{"formula": "La4Ag2O", "sg": "I4/mmm", "xc": "GGA-PBEsol", "formation energy per atom [eV per atom]": -0.91}
{"formula": "TaNbRu4Rh2", "sg": "P4/mmm", "xc": "HSE06", "remark": "doubtful: it includes the strain energy of another functional's geometry", "formation energy per atom [eV per atom]": -0.41}